Computed values

amorphous In-Ga-Zn oxide (In:Ga:Zn = 4:2:3), In atom (bonded to 4 O; to 5 O without the defect; 2.28 Å from the defect) at an O vacancy holding one H (charge -1; as H on metal; the missing O was bonded to 2 In and 2 Ga; nearest metals In at 1.5 Å, Zn at 1.7 Å, In at 2.3 Å, Ga at 2.8 Å and Ga at 3.7 Å) | r2SCAN (remark: not checked against measurements; a learned potential made the glass; metals trap two of the electrons, and in HSE06 such forms are almost never as stable as charge +1; without the cell's charged background, about 0.2 eV higher per unit of positive charge; with the core hole its sign may differ) | In 1s XPS binding energy shift (initial-state approximation) referenced to the mean of all In sites in the defect-free film 0.51 eV | initial-state In 1s core-level binding energy shift relative to the same atom in the defect-free structure 0.44 eV
amorphous Ga-Zn-O with Ga:Zn = 1:5, O atom (bonded to 1 Ga and 2 Zn; 2.70 Å from the defect) at interstitial H (charge -1; as H on metal; nearest metals Zn at 1.7 Å, Zn at 2.0 Å, Zn at 2.2 Å, Zn at 3.0 Å and Ga at 3.2 Å) | r2SCAN (remark: not checked against measurements; a learned potential made the glass; usually not the lowest form at this charge; without the cell's charged background, about 0.2 eV higher per unit of positive charge; with the core hole its sign may differ) | O 1s XPS binding energy shift (initial-state approximation) referenced to the mean of all O sites in the defect-free film -0.80 eV | initial-state O 1s core-level binding energy shift relative to the same atom in the defect-free structure -0.31 eV
SiH2N(CH3)2(ads) → N(CH3)2(ads) + SiH2(ads) on Si-terminated t-WSi2(112) | harmonic transition-state theory on RPBE//rev-vdW-DF2 | log10(k_1/s⁻¹), forward step, T = 200 °C 8.8 | log10(k_1/s⁻¹), forward step, T = 300 °C 9.5 | log10(k_1/s⁻¹), forward step, T = 400 °C 10.0 | lg(k_rev/s⁻¹) at 300 °C, site-normalised, unit coverages 6.5
fluorite calcium fluoride, N incorporated on the F sublattice, μ_i = μ_i(pure element) for every species | r2SCAN with HSE06 band edges (remark: not checked against measurements) | formation energy with the Fermi level at midgap 8.82 eV | favoured charge state with the Fermi energy at the middle of the band gap 0.00 e
Pca2₁ Hf0.5Zr0.5O2 with 12.5% Gd on cation sites, compensated by vacancies on 3.12% of O sites, fully relaxed, single Hf14Zr14Gd4O62 SQS | r2SCAN+rVV10 (remark: not checked against measurements) | VRH bulk modulus 207 GPa | Hill-averaged shear modulus 90 GPa
CHC on Cu(111), in-plane cell area 0.9 nm² | rev-vdW-DF2 | surface work function at 6.7 adsorbates/nm² 3.62 eV | q_Bader per adsorbate (average, 6.7 nm⁻²) -0.50 e | surface work function at 7.8 adsorbates/nm² 3.39 eV | q_Bader per adsorbate (average, 7.8 nm⁻²) -0.48 e | surface work function at 8.9 adsorbates/nm² 3.20 eV | q_Bader per adsorbate (average, 8.9 nm⁻²) -0.47 e
gas-phase dissociative electron attachment e⁻ + Si(O)MeCl → Si(O)Me + Cl⁻ | B2GP-PLYP-D3(BJ)//ωB97X-D3(BJ) (remark: not checked against measurements) | E_th (thermochemical, 0 K) 0.99 eV
amorphous InGaZnO4 of low density (5.53 g/cm³), Zn atom (bonded to 4 O; to 5 O without the defect; 3.37 Å from the defect) at an O vacancy holding two H (charge 0; as two H on metals; the missing O was bonded to 1 Ga and 2 Zn; nearest metals Zn at 1.7 Å, Ga at 2.2 Å, Zn at 2.6 Å, Zn at 3.3 Å and Ga at 3.7 Å) | r2SCAN (remark: not checked against measurements; a learned potential made the glass; includes a lasting rearrangement of the glass; with the core hole its sign may differ) | Zn 1s XPS binding energy shift (initial-state approximation) referenced to the mean of all Zn sites in the defect-free film 0.02 eV | initial-state Zn 1s core-level binding energy shift relative to the same atom in the defect-free structure 0.02 eV
wurtzite zinc oxide, vacancy–H defect pair (Va_Zn–H_i), charge +1, spin 1, about Cs symmetry, nucleus: O with 4 Zn at 1.95 to 1.99 Å, 3.04 Å from the atom with the most spin, mean of 2 alike | HSE06 | p-orbital spin population in the atom's PAW sphere 0.030 electrons
substrate-free Hf0.5Zr0.5O2 film 3 cation layers thick, cut parallel to the (100) plane of the tetragonal P42/nmc crystal, indexed with a = 3.6 Å, b = 3.6 Å, c = 5.2 Å, alternating Hf/Zr layers, no adsorbates | r2SCAN+rVV10 (remark: not checked against measurements; the film left that phase as it relaxed, and what it became depends on the search) | excess stress per surface in the direction of the 5.18 Å cell edge (positive values tensile) 0.43 N/m | surface excess stress per side of the slab, at right angles to the 5.18 Å cell axis (negative if compressive) 3.86 N/m | magnitude of the shear component of the excess stress per face along the 5.18 Å axis 0.08 N/m
gas-phase CO⁺ formation via e⁻ + FeF2(CO)2 → FeF2(CO) + CO⁺ + 2e⁻ | PBE0-D3(BJ)//ωB97X-D3(BJ) (remark: not checked against measurements) | E_th (thermochemical, 0 K) 14.51 eV
m-hafnium oxide, H interstitial defect | HSE06 (remark: a lower state may be missing; the host's gap may be too narrow) | (+1/-1) transition level above the valence band 4.05 eV | (+1/-1) transition level below the conduction band 1.63 eV